HSE06 predicts that a (101)-oriented surface of Cl6 Po1 Rb2 (space group I4/m, #87) (film 11.9 angstroms in thickness) has an E_surf of 0.04 J m⁻².
HISS predicts that a 2D sheet of Pt4 S2 Se3 Te3 (space group Cm, #8) (1-layer slab) (remark: doubtful: this k-mesh is coarse for a metal) has a CBM depth below vacuum of 3.99 eV.
r2SCAN gives neutral interstitial zinc (Zn_i) in Ba1 Cu1 Zn2 (space group R-3m, #166) (32 atoms per supercell) a DOS within ~0.4 eV of EF of 0.534 states/eV per atom.
PBEsol gives copper-site silver (Ag_Cu) in Au4 Cu2 Sr3 (space group C2/m, #12) (1/6 substitution) a DOS within ~0.4 eV of EF of 0.384 states/eV per atom.
PBEsol+D3 gives a sheet of orthorhombic SiAs2 (space group Pbam) (2 layers) a CBM depth below vacuum of 4.03 eV.
LDA gives Al substituting for Sn in TiSnSe4 (space group P-3m1) (1 in 6) (remark: doubtful: it includes the strain energy of another functional's geometry) a ΔE_sub of -1.00 eV.
r²SCAN+rVV10+SOC gives a neutral Cd vacancy (next to 2 S and 2 Se) in Cd4SSe3 (space group Amm2) (32-atom cell, from the pure elements) (remark: doubtful: it includes the strain energy of another functional's geometry) a formation enthalpy of 4.09 eV.
SevenNet-0 (machine-learned potential) predicts that neutral interstitial hydrogen (H_i) in Cu2 O10 P2 U1 (space group C2/m, #12) (supercell size: 30 atoms, reference: pure elements) has a formation enthalpy of -0.98 eV.
PET-OMat-S (machine-learned potential) gives a neutral Mn vacancy in MnB2 (space group P6/mmm) (24-atom cell, Mn-rich) a formation enthalpy of 1.19 eV.
HSE03 predicts that Ba1 Cu2 O2 (space group I41/amd, #141) has a calculated VBM–CBM gap of 2.44 eV.
SCAN+rVV10 gives a neutral oxygen vacancy defect (Vac_O) in Cd2 O1 S1 (space group Cmc21, #36) (supercell size: 32 atoms, reference: pure elements) (remark: doubtful: it includes the strain energy of another functional's geometry) a formation enthalpy of 2.87 eV.
r2SCAN gives the (110) surface of TaRhCoZn (space group F-43m) (4.2 Å film) (remark: doubtful: it includes the strain energy of another functional's geometry) an E_surf of 2.21 J m⁻².
HSE06 predicts that a 2D sheet of S1 Sb2 Te2 has a calculated max. energy gap near EF of 1.375 eV and a calculated energy separation between the highest filled and lowest empty states of 1.375 eV.
LDA gives a (001)-oriented surface of Bi1 Pt1 S1 (space group P213, #198) (film 6.3 angstroms in thickness) a CBM depth below vacuum of 4.53 eV.
PBEsol gives a neutral palladium vacancy defect (Vac_Pd) in Ag4 Ba1 Pd2 (space group I4/mmm, #139) (28 atoms per supercell) a DOS within ~0.4 eV of EF of 0.342 states/eV per atom.
r2SCAN predicts that the (110) surface of Ta2WAl (space group P4/mmm) (4.7 Å film) has an E_surf of 2.28 J m⁻².